Calculated properties

formula  symmetry  system  method  result  measured
B1 indium monoarsenide  -  uniaxial [110] strain of -4.5%, laterally clamped  PET-MAD-S 1.6 (machine-learned potential)  lowest optical phonon at the zone centre (negative if imaginary) 99.88 cm⁻¹  -
tetragonal Co-Ru-Al compound Co2RuAl3  P4/mmm  -  MACE-MPA-0 (machine-learned potential)  lowest optical phonon at the zone centre (negative if imaginary) 131.2 cm⁻¹  -
monoclinic PtSnSeS2  C2/m  under biaxial strain of -1.5% in the (010) plane  rVV10  lowest optical phonon at the zone centre (negative if imaginary) 26.72 cm⁻¹  -
Li2Al  Cmmm  -  r2SCAN  lowest optical phonon at the zone centre (negative if imaginary) 106.2 cm⁻¹  -
cubic Cs2NaRhF6 (cesium sodium rhodium fluoride)  Fm-3m  +4.5% (001) biaxial strain, out-of-plane dimension fixed  r2SCAN  lowest optical phonon at the zone centre (negative if imaginary) 64.91 cm⁻¹; mean electronic relative permittivity 2.374; long-wavelength refractive index (mean over directions) 1.541; birefringence (extraordinary less ordinary index) -0.003  -
cubic VCoSi (vanadium cobalt silicide)  F-43m  under biaxial strain of +1.6% in the (001) plane  PET-OMat-S (machine-learned potential)  lowest optical phonon at the zone centre (negative if imaginary) 278.9 cm⁻¹; mean lattice thermal conductivity at 300 K 40.48 W/(m K); lattice thermal conductivity across the c axis at 300 K 39.65 W/(m K); lattice thermal conductivity along the c axis at 300 K 42.13 W/(m K); mean lattice thermal conductivity at 300 K with a single isotope of each element 40.94 W/(m K)  -
cubic ordered Ba0.75Sr0.25O  Pm-3m  +1.5% shear deformation between [110] and [001]  PBEsol  lowest optical phonon at the zone centre (negative if imaginary) -90.05 cm⁻¹; mean electronic relative permittivity 4.195; long-wavelength refractive index (mean over directions) 2.048  -
tetragonal SrAg2PbS4 (strontium silver lead sulfide)  I-42m  -1.5% [100] uniaxial strain  PET-MAD-S 1.6 (machine-learned potential)  lowest optical phonon at the zone centre (negative if imaginary) 51.48 cm⁻¹  -
Zn4S3Se  P-4m2  at 4 GPa  PBEsol  lowest optical phonon at the zone centre (negative if imaginary) 61.55 cm⁻¹; mean electronic relative permittivity 6.388; long-wavelength refractive index (mean over directions) 2.527; birefringence (extraordinary less ordinary index) -0.005  -
rhombohedral InGa2BSb4  R3m  -  MACE-MPA-0 (machine-learned potential)  lowest optical phonon at the zone centre (negative if imaginary) 31.11 cm⁻¹  -
trigonal Cu3CdZn2S6 (copper cadmium zinc sulfide)  P3m1  -  PBEsol  lowest optical phonon at the zone centre (negative if imaginary) 30.88 cm⁻¹  -
CaTi2O4-type magnesium aluminium oxide  -  -  r2SCAN+D3(BJ)-ATM  lowest optical phonon at the zone centre (negative if imaginary) 119.5 cm⁻¹; mean electronic relative permittivity 3.083; long-wavelength refractive index (mean over directions) 1.756  MgAl2O4 (Fd-3m): electronic permittivity 3 (square of refractive index); MgAl2O4 (cubic spinel, Fd-3m): refractive index 1.72 (ceramic)